DFT results

At the vdW-DF-cx level, the (100) surface plane of tetragonal SrAc2S2H4 [I4/mmm] (4.2 Å thick layer) shows a VBM depth below vacuum of 4.24 eV. According to HSE06, the (11-20) surface plane of rhombohedral PdNi3 [R-3m] (3.9 Å thick layer) has a workfunction of 4.40 eV. At the SevenNet-0 (machine-learned potential) level, monoclinic Sr6N2OF3 [C2/m] shows a volume per atom of 19.1 A^3/atom. At the vdW-DF2 level, trigonal ordered NbWS0.5Te3.5 [P3m1] shows a density of states within about 0.4 eV of the Fermi energy of 0.508 states/eV per atom.